Simulation summary

With PET-OMAD-S (machine-learned potential), we obtain for ordered Mg0.5Zn0.5O (P3m1) (at 8 GPa) a mean atomic volume of 11.2 Å^3/atom. Calculations on the calcium tin oxide Ca2SnO4 (Pbam) with DFT-PBE yield an electron band mass of 0.37 m_e. Calculations on the chromium nickel selenide CrNiSe2 (P-3m1) with DFT-r2SCAN yield a magnetization M of 0.50 Bohr magnetons per atom. With PBE+U, we obtain for RbK2MnF7 (P4/mbm) a ΔE_f of -2.91 eV atom⁻¹.